Task: estimate the r2SCAN result for the (1 1 2) facet of lanthanum platinum borocarbide (LaPt₂B₂C) (I4/mmm, #139).
Answer: surface energy γ 1.10 J/m2

Q: What does r2SCAN+U give for CuCr2O4 (I41/amd)?
A: The theoretical EP at the smallest direct gap is 0.00 eV, the theoretical blueshift of the optical absorption onset from the electronic band gap is 0.17 eV, the birefringence at a wavelength of 589 nm is 0.250 and the real part of the complex refractive index at 589 nm is 1.86.

Q: What does r2SCAN give for AgCu₄Zr (F-43m, #216)?
A: The bulk modulus B is 152 GPa.

Task: estimate the r2SCAN+rVV10 result for BiHgLi₂(3 3 1) (Fm-3m, #225).
Answer: work function 4.05 eV